- cubic GaAs (space group F-43m), interstitial Zn at the Ga core of the 60° perfect dislocation, Burgers vector 1/2⟨110⟩, line along ⟨110⟩, glide plane (111), core structure: glide set, with a 5/7 ring and a single period, one defect per 16.0 Å of line: r²SCAN (remark: not checked against measurements) core-site defect level (0/-2) above bulk E$_{v}$ 0.55 eV, ε(+2/0) − E$_{VBM}$ in the bulk 0.55 eV
- cubic GaSb (space group F-43m), magnesium on the gallium sublattice at the Ga-core 90° Shockley partial dislocation, Burgers vector 1/6⟨112⟩, line along ⟨110⟩, glide plane (111), core structure: glide set, with the double-period reconstruction, one defect per 17.3 Å of line: r²SCAN (remark: not checked against measurements; includes the potential of a charged line, which depends on the cell) core-site defect level (0/-1) above bulk E$_{v}$ 0.11 eV
- GaP (space group F-43m), Ga vacancy at the Ga core of the 30° Shockley partial, Burgers vector 1/6⟨112⟩, line along ⟨110⟩, glide plane (111), core structure: glide set, with its core atoms paired along the line, one defect per 15.4 Å of line: r²SCAN (remark: not checked against measurements) ε(+3/+1) − E$_{VBM}$ in the bulk 0.11 eV, ε(+1/-2) − E$_{VBM}$ in the bulk 0.65 eV, ε(-2/-3) − E$_{VBM}$ in the bulk 0.90 eV
- hexagonal SiC (space group P6$_{3}$mc), interstitial Na at the core of the basal 90° Shockley partial dislocation with C core atoms, 4H polytype, Burgers vector 1/3⟨1-100⟩, line along ⟨11-20⟩, glide plane (0001), core structure: glide set, with the single-period reconstruction, one defect per 12.3 Å of line: r²SCAN (remark: not checked against measurements) core-site defect level (+1/0) above bulk E$_{v}$ 1.42 eV, core-site defect level (0/-1) above bulk E$_{v}$ 1.91 eV
- GaN (space group P63mc), Ni on Ga's site at the threading edge (a-type) dislocation, Burgers vector 1/3⟨11-20⟩, line along [0001], glide plane (1-100), core structure: 8 ring, one defect per 10.4 Å of line: r²SCAN (remark: not checked against measurements) core-site defect level (0/-1) above bulk E$_{v}$ 1.13 eV, ε(0/-1) − E$_{VBM}$ in the bulk 1.51 eV
- cubic AlAs (space group F-43m), Mn substituting for Al at the Al-core 60° perfect dislocation, Burgers vector 1/2⟨110⟩, line along ⟨110⟩, glide plane (111), core structure: glide set, with a 5/7 ring and a single period, one defect per 16.1 Å of line: HSE06 on r²SCAN geometries (remark: not checked against measurements; includes the potential of a charged line, which depends on the cell) core-site defect level (0/-1) above bulk E$_{v}$ 1.02 eV
- Ge (space group Fd-3m), Mn on Ge's site at the 90° Shockley partial, Burgers vector 1/6⟨112⟩, line along ⟨110⟩, glide plane (111), core structure: glide set, with the single-period reconstruction, one defect per 16.1 Å of line: r²SCAN (remark: not checked against measurements) core-site defect level (0/-1) above bulk E$_{v}$ 0.10 eV, ε(0/-1) − E$_{VBM}$ in the bulk 0.13 eV, ε(-1/-2) − E$_{VBM}$ in the bulk 0.29 eV
- InP (space group F-43m), Cd on In's site at the In core of the 30° Shockley partial, Burgers vector 1/6⟨112⟩, line along ⟨110⟩, glide plane (111), core structure: glide set, with its core atoms paired along the line, one defect per 16.7 Å of line: HSE06 on r²SCAN geometries (remark: not checked against measurements; includes the potential of a charged line, which depends on the cell) core-site defect level (+1/-1) above bulk E$_{v}$ 1.26 eV
- cubic BAs (space group F-43m), substitutional Fe on the B site at the As-core 30° Shockley partial, Burgers vector 1/6⟨112⟩, line along ⟨110⟩, glide plane (111), core structure: glide set, with its core atoms paired along the line, one defect per 13.5 Å of line: r²SCAN (remark: not checked against measurements) ε(+1/0) − E$_{VBM}$ in the bulk 0.34 eV, ε(0/-1) − E$_{VBM}$ in the bulk 0.47 eV, ε(-1/-2) − E$_{VBM}$ in the bulk 1.37 eV
- cubic Si (space group Fd-3m), interstitial ruthenium atom at a 30° Shockley partial dislocation, Burgers vector 1/6⟨112⟩, line along ⟨110⟩, glide plane (111), core structure: glide set, with its core atoms paired along the line, one defect per 15.4 Å of line: r²SCAN (remark: not checked against measurements) core-site defect level (0/-1) above bulk E$_{v}$ 0.61 eV, ε(0/-1) − E$_{VBM}$ in the bulk 0.77 eV
- cubic ZnS (space group F-43m), Ag_i at the Zn-terminated core of the 30° Shockley partial, Burgers vector 1/6⟨112⟩, line along ⟨110⟩, glide plane (111), core structure: glide set, unreconstructed, one defect per 15.2 Å of line: r²SCAN (remark: not checked against measurements) ε(+1/-1) − E$_{VBM}$ in the bulk 2.66 eV
- cubic AlP (space group F-43m), zinc on the aluminum sublattice at the Al-core 30° Shockley partial dislocation, Burgers vector 1/6⟨112⟩, line along ⟨110⟩, glide plane (111), core structure: glide set, with its core atoms paired along the line, one defect per 15.5 Å of line: r²SCAN (remark: not checked against measurements; includes the potential of a charged line, which depends on the cell) core-site defect level (+1/-1) above bulk E$_{v}$ 1.63 eV
- AlSb (space group F-43m), Te on Sb's site at the Sb core of the 30° Shockley partial, Burgers vector 1/6⟨112⟩, line along ⟨110⟩, glide plane (111), core structure: glide set, with its core atoms paired along the line, one defect per 17.5 Å of line: r²SCAN (remark: not checked against measurements; includes the potential of a charged line, which depends on the cell) core-site defect level (+1/-1) above bulk E$_{v}$ 0.23 eV